Simulation summary

formula	symmetry	system	method	remark	result
Nb3Al2C	P4132	-	OFR2	doubtful: it includes the strain energy of another functional's geometry	energy of formation -0.55 eV/atom
BaAlSnH	P3m1	neutral Ba vacancy, 36-atom cell	DFT-r2SCAN	-	mean outward shift of the defect site's first shell of neighbours 0.155 Å; largest shift of a host atom 0.158 Å